At the r2SCAN level, CaFeSi$_2$ (space group Cmcm) (at 7.5 GPa) shows a density of states within about 0.2 eV of the Fermi level of 0.583 states/eV per atom and a largest spin moment on one atom of 1.556 μB.
According to HSE06, BaMgCu2P2 (space group P-3m1) (+3% biaxial strain in the (10-10) plane, other dimensions held) has a density of states within about 0.2 eV of the Fermi level of 0.032 states/eV per atom.
According to HISS, Co$_2$Pt$_7$ (space group P$\bar{3}$1m) has a density of states within about 0.2 eV of the Fermi level of 0.369 states/eV per atom, a spin polarisation near the Fermi level of -38.68 % and a largest spin moment on one atom of 2.524 μB.
At the HSE06 level, Na$_2$CuSnCl$_6$ (space group R3) shows a density of states within about 0.2 eV of the Fermi level of 0.161 states/eV per atom.
At the PBEsol+SOC level, KNp$_2$S$_6$ (space group Immm) shows a density of states within about 0.2 eV of the Fermi level of 1.217 states/eV per atom, a largest spin moment on one atom of 3.082 μB and a largest orbital moment on one atom, in size of 2.347 μB.
According to PBEsol, HfTi$_3$C$_2$N$_2$ (space group Pmmm) (+1% biaxial strain in the (001) plane) has a density of states within about 0.2 eV of the Fermi level of 0.300 states/eV per atom, an energy relative to the unstrained cell of 3.723 meV/atom and a mean in-plane stress, positive in tension of 5.836 GPa.
At the PBEsol level, diindium selenide (space group C2/m) (+2.4% biaxial strain in the (100) plane, other dimensions held) shows a density of states within about 0.2 eV of the Fermi level of 0.135 states/eV per atom, an energy relative to the unstrained cell of 6.808 meV/atom and a mean in-plane stress, positive in tension of 1.716 GPa.
At the LDA level, WZnSi2 (space group I-4m2) shows a density of states within about 0.2 eV of the Fermi level of 0.616 states/eV per atom and a mean Fermi velocity of 4.143 10⁵ m/s.
At the rVV10 level, TiSnTaS$_6$ (space group R3) (+0.8% biaxial strain in the (0001) plane) shows a density of states within about 0.2 eV of the Fermi level of 0.226 states/eV per atom, an energy relative to the unstrained cell of 1.240 meV/atom and a mean in-plane stress, positive in tension of 1.127 GPa.
According to SCAN, ordered Nb$_3$Al$_{0.5}$Ga$_{0.5}$ (space group Pm$\bar{3}$) (on the lattice of Nb6AlSn) has a density of states within about 0.2 eV of the Fermi level of 1.399 states/eV per atom.
According to PBEsol, WGe2 (space group I4/mmm) (-2.4% biaxial strain in the (110) plane) has a density of states within about 0.2 eV of the Fermi level of 0.228 states/eV per atom, a mean Fermi velocity of 4.581 10⁵ m/s, an energy relative to the unstrained cell of 28.20 meV/atom and a mean in-plane stress, positive in tension of -13.39 GPa.
According to HSE06, Hf$_5$TaVC$_3$ (space group P3m1) has a density of states within about 0.2 eV of the Fermi level of 0.210 states/eV per atom, a spin polarisation near the Fermi level of 3.80 % and a largest spin moment on one atom of 2.232 μB.
At the vdW-DF-cx level, BaGeF (space group R$\bar{3}$m) shows a density of states within about 0.2 eV of the Fermi level of 0.118 states/eV per atom.
At the PBEsol+SOC level, V$_2$Ni$_3$ (space group Cmcm) shows a density of states within about 0.2 eV of the Fermi level of 1.083 states/eV per atom, a largest spin moment on one atom of 0.505 μB and a largest orbital moment on one atom, in size of 0.011 μB.
According to PBEsol, MoNi$_7$ (space group P$\bar{6}$m2) (+1% biaxial strain in the (0001) plane, other dimensions held) has a density of states within about 0.2 eV of the Fermi level of 1.192 states/eV per atom, an energy relative to the unstrained cell of 3.536 meV/atom and a mean in-plane stress, positive in tension of 5.348 GPa.
According to PBEsol, CuGeBi2 (space group I-42d) has a density of states within about 0.2 eV of the Fermi level of 0.458 states/eV per atom.